First-principles data

DFT-r2SCAN predicts that Co on Li's site in ferroelectric LiTaO3 in R3c has a distance from the Co atom to its nearest neighbour, O (charge +2) of 1.92 Å, a displacement of the Co atom from the lattice site (charge +2) of 0.32 Å, a distance from the Co atom to its nearest neighbour, O (charge +1) of 2.03 Å, a displacement of the Co atom from the lattice site (charge +1) of 0.06 Å, a distance from the Co atom to its nearest neighbour, O (charge 0) of 2.14 Å and a displacement of the Co atom from the lattice site (charge 0) of 0.30 Å.
DD-RSH-CAM predicts that Co at an interstitial site in rutile germania in No. 136 has a distance from the Co atom to its nearest neighbour, O (charge +3) of 1.79 Å, a distance from the Co atom to its nearest neighbour, O (charge +2) of 1.86 Å and a distance from the Co atom to its nearest neighbour, O (charge +1) of 1.84 Å.
DD-RSH-CAM gives interstitial Co in HfZrO4 in P-1 (an ordered alloy) a distance from the Co atom to its nearest neighbour, O (charge +5) of 1.79 Å, a distance from the Co atom to its nearest neighbour, O (charge +3) of 1.82 Å, a distance from the Co atom to its nearest neighbour, O (charge +2) of 1.93 Å, a distance from the Co atom to its nearest neighbour, O (charge +1) of 1.99 Å, a distance from the Co atom to its nearest neighbour, O (charge 0) of 1.95 Å and a distance from the Co atom to its nearest neighbour, O (charge -1) of 1.99 Å.
DFT-HSE06 predicts that Co incorporated on the Ba sublattice in rhombohedral BTO in No. 160 has a distance from the Co atom to its nearest neighbour, O (charge +3) of 1.84 Å, a displacement of the Co atom from the lattice site (charge +3) of 1.39 Å, a distance from the Co atom to its nearest neighbour, O (charge 0) of 2.03 Å, a displacement of the Co atom from the lattice site (charge 0) of 1.13 Å, a distance from the Co atom to its nearest neighbour, O (charge -1) of 2.04 Å and a displacement of the Co atom from the lattice site (charge -1) of 1.04 Å.